{"compound": "3C-SiC", "system": "C-site Fe (FeC), charge +2, 2 unpaired electrons, Fe relaxed off the site, like an interstitial beside a vacancy, no free-carrier scattering, 1e20 defects/cm³", "method": "PBEsol (partly with r²SCAN force constants) + T-matrix and Boltzmann transport", "remark": "the same calculation in r2SCAN missed its lab check on dopants that give free carriers; the defect's scattering is probably a little low; leaves out scattering by the defect's spin or reorientation; may not be converged in the phonon mesh; from a small supercell, whose images affect the defect strongly; rough, as it relaxed to another structure than r2SCAN's; that move may be an artifact of one k-point; rough, as its distortion may be an artifact of one k-point; sensitive to a small gap between the defect's levels", "lattice thermal conductivity κL at 300 K including only the force-constant perturbation of the defect [W m-1 K-1]": 167}
{"compound": "wurtzite AlN", "space_group": "P6₃mc", "system": "N-site C (CN), charge -1, no free-carrier scattering, 1e20 defects/cm³", "method": "r²SCAN + T-matrix and Boltzmann transport", "remark": "this method missed its lab check on dopants that give free carriers; the defect's scattering is probably a little low; the change in the bonds probably reaches beyond the atoms calculated", "κ_lat perpendicular to c at 300 K [W m-1 K-1]": 314, "lattice contribution to the thermal conductivity in the c direction at 300 K [W m-1 K-1]": 282}
{"compound": "C", "space_group": "Fd-3m", "system": "substitutional Al dopant (AlC), charge +1, 2 unpaired electrons, no free-carrier scattering, 1e20 defects/cm³", "method": "r²SCAN + T-matrix and Boltzmann transport", "remark": "this method missed its lab check on dopants that give free carriers; leaves out scattering by the defect's spin or reorientation; rough, as its spin state depends on the k-points; sensitive to a small gap between the defect's levels", "lattice thermal conductivity at 300 K with defect scattering from the mass difference only [W m-1 K-1]": 1090, "lattice thermal conductivity κL at 300 K including only the force-constant perturbation of the defect [W m-1 K-1]": 718}
{"compound": "sapphire (Al₂O₃)", "system": "O-site C (CO), charge +4, C relaxed off the site, like an interstitial beside a vacancy, no free-carrier scattering, averaged over directions", "method": "r²SCAN + T-matrix and Boltzmann transport", "remark": "this method missed its lab check on dopants that give free carriers; the defect's scattering is probably a little low", "κph (T = 300 K, n_def = 1 × 10¹⁷ cm⁻³) [W m-1 K-1]": 39.5, "lattice thermal conductivity κL (300 K, 1e18 defects/cm³) [W m-1 K-1]": 39.2, "lattice heat conductivity for 1 × 10¹⁹ defects per cubic centimeter at 300 K [W m-1 K-1]": 36.9, "lattice thermal conductivity at 300 K for a defect concentration of 1 × 10²⁰ cm⁻³ [W m-1 K-1]": 25.6, "phononic thermal conductivity at 300 K with 1 × 10²¹ defects per cubic centimetre [W m-1 K-1]": 12.0}
{"compound": "diamond cubic Si", "system": "substitutional Au dopant (AuSi), charge -1, no free-carrier scattering", "method": "HSE06 (partly with r²SCAN force constants) + T-matrix and Boltzmann transport", "remark": "the same calculation in r2SCAN missed its lab check on dopants that give free carriers; rough, as it's largely extrapolated to long waves; rough, as its electronic state depends on the k-points; the force constants are rough", "phononic thermal conductivity at 300 K with 1 × 10²¹ defects per cubic centimetre [W m-1 K-1]": 11.8}
{"compound": "zincblende InP", "space_group": "F-43m", "system": "In-site Y (YIn), neutral, 1e20 defects/cm³", "method": "r²SCAN + T-matrix and Boltzmann transport", "remark": "this method missed its lab check", "kL (T = 300 K, boundary scattering length 20 nm) [W m-1 K-1]": 4.21, "kL (T = 300 K, boundary scattering length 100 nm) [W m-1 K-1]": 9.54, "kL (T = 300 K, boundary scattering length 1000 nm) [W m-1 K-1]": 17.7}
{"compound": "GaInZnO₄", "space_group": "R3m", "system": "Ga-site Fe (FeGa), ordered model, neutral, 5 unpaired electrons, 1e20 defects/cm³, averaged over directions", "method": "PBEsol (partly with r²SCAN force constants) + T-matrix and Boltzmann transport", "remark": "the same calculation in r2SCAN missed its lab check; leaves out scattering by the defect's spin or reorientation; the real, disordered material conducts heat much less well", "kL (T = 300 K, boundary scattering length 20 nm) [W m-1 K-1]": 5.43, "kL (T = 300 K, boundary scattering length 100 nm) [W m-1 K-1]": 9.75, "kL (T = 300 K, boundary scattering length 1000 nm) [W m-1 K-1]": 16.5}
{"compound": "monoclinic HfO2", "space_group": "P21/c", "system": "C on Hf's site, neutral, C relaxed off the site, like an interstitial beside a vacancy, 1e20 defects/cm³, averaged over directions", "method": "r²SCAN + T-matrix and Boltzmann transport", "remark": "this method missed its lab check; the host's anharmonic force constants fit less well than usual", "lattice thermal conductivity at 300 K with defect scattering from the mass difference only [W m-1 K-1]": 12.2, "lattice thermal conductivity κL at 300 K including only the force-constant perturbation of the defect [W m-1 K-1]": 9.00}